Simulation summary

## rhombohedral LiHf$_2$Rh$_4$In intermetallic (space group R-3m), neutral hafnium on the lithium site, 32-atom cell, from the pure elements
PET-OMAD-S (machine-learned potential) results
E$_f$: -0.73 eV

## trigonal SnGeSi (space group P3m1), neutral germanium vacancy (next to 4 Si), 24-atom cell, from the pure elements
r²SCAN+D3(BJ) results
E$_f$: 2.00 eV

## cubic yttrium indium nitride YIn$_3$N$_4$ (space group Pm-3m), neutral yttrium vacancy, 32-atom cell, from the pure elements
PET-OMat-S (machine-learned potential) results
E$_f$: 8.76 eV

## cubic ordered Si$_{0.875}$Ge$_{0.125}$ (space group P-43m), neutral silicon vacancy (next to 4 Si), 32-atom cell, Ge-rich
r²SCAN results
E$_f$: 3.88 eV

## monoclinic ruthenium palladium nickel silicide Ru$_4$PdNi$_3$Si$_4$ (space group Pm), neutral palladium on the silicon site (next to 2 Ni, 2 Pd and 5 Ru), 24-atom cell, from the pure elements
SevenNet-0 (machine-learned potential) results
E$_f$: 2.26 eV

## hexagonal ordered Ge$_{1.5}$Si$_{1.5}$N$_4$ (space group P-6), neutral silicon on the germanium site, 28-atom cell, from the pure elements
PBEsol results
E$_f$: -2.45 eV

## PtCoFe6 (space group R-3m), neutral Pt vacancy, 32-atom cell, from the pure elements
r²SCAN results
remark: doubtful: it includes the strain energy of another functional's geometry
E$_f$: 2.63 eV

## Ge, neutral vacancy, 32-atom cell, from the pure elements
PBE results
remark: doubtful: it includes the strain energy of another functional's geometry
E$_f$: 2.07 eV
experimental value: Ge (Fd-3m): vacancy formation energy = 2.01 eV

## Li4BaP2 (space group I41/amd), neutral P interstitial, 28-atom cell, from the pure elements
PBEsol results
E$_f$: 0.47 eV

## trigonal titanium platinum selenide TiPtSe$_4$ (space group P-3m1), neutral selenium vacancy (next to 3 Ti), 24-atom cell, from the pure elements
PET-OMat-S (machine-learned potential) results
remark: doubtful: it includes the strain energy of another functional's geometry
E$_f$: 2.12 eV

## tetragonal copper antimonide Cu$_2$Sb (space group P4/nmm), neutral copper vacancy (12-fold site), 24-atom cell, Sb-rich
WC results
remark: doubtful: it includes the strain energy of another functional's geometry
E$_f$: 0.74 eV

## SnSi2 (space group P3m1), neutral Sn vacancy (site 1 of 4), 36-atom cell, Sn-rich
r²SCAN results
E$_f$: 3.07 eV

## marcasite-type RuAs2 (space group Pnnm), neutral N interstitial, 24-atom cell, Ru-rich
r²SCAN results
E$_f$: 3.15 eV

## tetragonal iron silicide FeSi$_2$ (space group P4/mmm), neutral interstitial boron atom, 24-atom cell, from the pure elements
r²SCAN results
remark: doubtful: it includes the strain energy of another functional's geometry
E$_f$: 2.70 eV

## GaAlNAs (space group P3m1), neutral As vacancy (next to 3 Al and 1 Ga), 32-atom cell, from the pure elements
LDA results
remark: doubtful: it includes the strain energy of another functional's geometry
E$_f$: 1.62 eV

## monoclinic potassium tungsten oxide K$_2$WO$_4$ (space group C2/m), neutral oxygen vacancy (site 1 of 3), 28-atom cell, from the pure elements
r²SCAN+D3(BJ) results
remark: doubtful: it includes the strain energy of another functional's geometry
E$_f$: 5.13 eV

## rhombohedral ZrWCB (space group R3m), neutral native tungsten interstitial, 28-atom cell, from the pure elements
PET-OMat-S (machine-learned potential) results
E$_f$: 7.84 eV

## Hf3ZrO8 (space group Pmm2), neutral O vacancy (site 6 of 6), 24-atom cell, from the pure elements
PBE results
remark: doubtful
E$_f$: 6.08 eV

## rhombohedral lanthanum yttrium aluminum oxide LaYAl$_2$O$_6$ (space group R32), neutral aluminum vacancy, 40-atom cell, from the pure elements
PBEsol results
E$_f$: 12.27 eV

## Cu2InAlSe4 (space group I-4), neutral Al interstitial, 32-atom cell, from the pure elements
LDA results
remark: doubtful: it includes the strain energy of another functional's geometry
E$_f$: 2.14 eV

## hexagonal WSiC$_2$ (space group P6$_3$mc), neutral silicon vacancy, 32-atom cell, from the pure elements
PBEsol results
E$_f$: 4.33 eV

## trigonal ordered In$_{0.5}$Al$_{0.5}$N (space group P3m1), neutral interstitial copper atom, 36-atom cell, from the pure elements
PET-OMat-S (machine-learned potential) results
E$_f$: 3.43 eV

## monoclinic ordered MgSe$_{0.75}$Te$_{0.25}$ (space group Cm), neutral magnesium vacancy (site 2 of 4), 32-atom cell, from the pure elements
PBEsol results
E$_f$: 3.83 eV

## tetragonal Ga$_2$S$_2$Te (space group I4$_1$md), neutral sulfur vacancy, 30-atom cell, from the pure elements
PET-OMat-S (machine-learned potential) results
E$_f$: 2.11 eV

## cubic ordered Mg$_{0.75}$Cd$_{0.25}$S (space group Pm-3m), neutral sulfur vacancy (next to 6 Mg), 32-atom cell, from the pure elements
PET-OMat-S+D3(BJ) (machine-learned potential) results
E$_f$: 4.97 eV

## orthorhombic HfZrCN (space group Pmn2$_1$), neutral native carbon interstitial, 32-atom cell, from the pure elements
MACE-MPA-0 (machine-learned potential) results
E$_f$: 4.06 eV

## Sn3Si8Ge (space group P31m), neutral Ge-on-Si antisite (next to 1 Ge, 2 Si and 1 Sn), 36-atom cell, from the pure elements
PET-MAD-S 1.6 (machine-learned potential) results
E$_f$: -0.15 eV

## trigonal Sn$_2$PbSeTe$_2$ (space group P3m1), neutral lead on the tin site (next to 6 Te), 24-atom cell, from the pure elements
PBEsol results
E$_f$: -0.12 eV

## monoclinic ordered In$_{0.4}$Ga$_{0.6}$N (space group C2), neutral nitrogen vacancy (site 1 of 3), 30-atom cell, from the pure elements
PBE results
remark: doubtful: it includes the strain energy of another functional's geometry
E$_f$: 2.55 eV

## α-BiB$_3$O$_6$ (space group C2), neutral oxygen vacancy (site 1 of 3), 30-atom cell, from the pure elements
SevenNet-l3i5 (machine-learned potential) results
E$_f$: 5.84 eV

## tetragonal ordered Sn$_{0.5}$Si$_{0.5}$O$_2$ (space group I4$_1$/amd), neutral tin vacancy, 36-atom cell, from the pure elements
PBEsol results
remark: doubtful: it includes the strain energy of another functional's geometry
E$_f$: 11.66 eV

## rhombohedral ordered NaCl$_{0.5}$Br$_{0.5}$ (space group R-3m), neutral native sodium interstitial, 28-atom cell, from the pure elements
PBEsol results
remark: doubtful: it includes the strain energy of another functional's geometry
E$_f$: 1.96 eV